We ran DFT (PBEsol) on CaYCu2Ga4 (Amm2) and found that its volume is 17.3 Å³/atom. When ZnGa2SeSTe2 (P1) ((100) plane strained biaxially by -1%) is calculated with DFT (PBEsol), the lowest optical phonon at the zone centre (negative if imaginary) is 66.60 cm⁻¹.